Calculated properties

| crystal | symmetry | functional | remark | formation enthalpy [eV atom⁻¹] |
|---|---|---|---|---|
| BaInGeH | P3m1 | r2SCAN | - | -0.57 |
| In2Mg | Cmmm, No. 65 | PBEsol | - | -0.04 |
| AlYAs2 | P3m1, No. 156 | LDA | doubtful: it includes the strain energy of another functional's geometry | -0.59 |
| AlTi4SiN2 | P-6m2, No. 187 | PET-MAD-S 1.6 (machine-learned potential) | - | -1.32 |
| AuAg2Zn | I4/mmm | r2SCAN | - | -0.09 |
| SnGa2Ag4Sr2Si | C2, No. 5 | MACE-MPA-0 (machine-learned potential) | - | -0.30 |
| VTiN | P4/nmm, No. 129 | LDA | - | -1.50 |
| Ga4C3 | R-3m | r2SCAN+D3(BJ)-ATM | - | 0.41 |
| Na5H4F | C2/m, No. 12 | r2SCAN | - | -0.81 |
| Zr2Ta2GeSi | P4mm, No. 99 | HSE06 | - | -0.34 |
| Ga3BN2P2 | Pm, No. 6 | rSCAN | doubtful: it includes the strain energy of another functional's geometry | -0.38 |
| PtCu2Ag | I-4m2, No. 119 | r2SCAN | - | -0.01 |